Simulation summary

NaBiO2 (space group C2/m); DFT (PBE) (remark: without LO-TO splitting); highest zone-center phonon 495 cm-1
IrCo2Ni (space group P4/mmm), at 4 GPa; WC; magnetic moment 1.0 μB/atom
Ta2VRu3Si3 (space group Amm2), at the lattice parameters of Zr2VRu3Si3; SCAN; calculated band gap 0.0 eV
MnAu2 (space group I4/mmm); DFT (PBEsol); formation energy -0.1 eV/atom
Al7N2P3As2 (space group Imm2), +2% axial strain in the [001] direction; DFT (PBEsol); energy relative to the unstrained cell 1.520 meV/atom; uniaxial stress, positive in tension 1.449 GPa
SnSi5 (space group I-4m2); DFT (PBE); calculated smallest direct gap 0.314 eV
Co2Ni2GeSi (space group P-6m2); PET-OMat-S (machine-learned potential); volume 11 Å³/atom
BaSrRuTiO6 (space group P42/mmc); HSE06 hybrid DFT (remark: doubtful); largest spin moment on one atom 1.121 μB
PbSrHf2O6 (space group Pmm2); r2SCAN meta-GGA (remark: doubtful: it includes the strain energy of another functional's geometry); formation energy -3.3 eV/atom
Sn3Si7 (space group I-4m2), +0.75% axial strain in the [001] direction; GFN1-xTB (tight binding); volume 25 Å³/atom
MnTe (space group R-3m); vdW-DF-cx; largest spin moment on one atom 4.175 μB [experiment: MnTe (NiAs type, P63/mmc): ordered moment = 5 μB (for Mn)]
SiGe (space group C2/m), +1.5% biaxial strain in the (100) plane, other dimensions held; GLLB-SC; calculated smallest direct gap 0.829 eV
Li2PbTiSe4 (space group Pmm2); DFT (PBEsol); calculated band gap 0.0 eV
AgCoAl (space group I4mm), +4.5% biaxial strain in the (001) plane, other dimensions held; MACE-MPA-0 (machine-learned potential) (remark: without LO-TO splitting); highest zone-center phonon 245 cm-1
SrCaC2O6 (space group Pmc21), (001)-plane biaxial strain: +2.25%, cell clamped out of plane; r2SCAN meta-GGA (remark: doubtful); hole mass (harmonic mean over directions) 4.064 m_e
Al3B5N8 (space group Cm), uniaxial ε_[100] = +2%, ε_⊥ = 0; PET-OMat-S (machine-learned potential); energy relative to the unstrained cell 4.907 meV/atom; uniaxial stress, positive in tension 10.16 GPa
PbSnSe2Te (space group R3m); r2SCAN+rVV10; density of states within about 0.2 eV of the Fermi level 0.328 states/eV per atom
BaSrFeBiO6 (space group F-43m), under 4 GPa; HSE06 hybrid DFT (remark: not the ground state); largest spin moment on one atom 3.099 μB
WRe3B8 (space group Imm2), +2.4% biaxial strain in the (001) plane; DFT (PBE); density of states within about 0.4 eV of the Fermi level 0.268 states/eV per atom
MnCoP (space group Pnma); r2SCAN+rVV10 (remark: doubtful: it includes the strain energy of another functional's geometry); formation energy -0.7 eV/atom
YPtSb (space group F-43m), (001) in-plane biaxial strain of -1%; DFT (PBEsol); hole mass (harmonic mean over directions) 0.107 m_e; energy relative to the unstrained cell 2.814 meV/atom; mean in-plane stress, positive in tension -1.969 GPa
TlMgLaMoO6 (space group F-43m), on the lattice of KMgLaMoO6; DFT (PBE); mean distance to the nearest neighbour 2.113 Å; mean distance from the Tl site to its 12 nearest neighbours 2.810 Å
Mg2HfZrO6 (space group Fm-3m); r2SCAN meta-GGA; volume 13 Å³/atom
AlPS2Te2 (space group C2), (001) in-plane biaxial strain of -1.5%; PBE+D3(BJ); energy relative to the unstrained cell 0.881 meV/atom; mean in-plane stress, positive in tension -0.313 GPa